With r2SCAN, we obtain for Be2Co3Cu2Ga2 (I4/mmm, #139) a total magnetic moment per atom of 0.00 μ_B/atom. Calculations on C4HfN8Sr2 (Pmna, #53) with r2SCAN yield a highest Γ-point phonon frequency without LO–TO splitting of 2245 cm-1, a position of the strongest infrared absorption line in the range 1800 to 2500 cm⁻¹ of 2106 cm-1, a relative contribution of the most intense infrared peak in the range 1800–2500 cm⁻¹ to the total intensity of the whole spectrum of 31 %, an integrated intensity of the strongest infrared band in the 1800–2500 cm⁻¹ region of 7972 km/mol per formula unit and a total IR intensity per unit volume between 1800 and 2500 cm⁻¹ of 82.76 km/mol per Å³. Calculations on B2F7K (Pc, #7) with r2SCAN+rVV10 yield a lowest optical phonon frequency ω_opt(Γ) of 36 cm-1 and a highest zone-centre vibrational frequency including the LO shift of 1336 cm-1. With HSE06, we obtain for CaF5Ga (C2/c, #15) a calculated smallest valence-to-conduction band separation at the same k-point of 8.52 eV.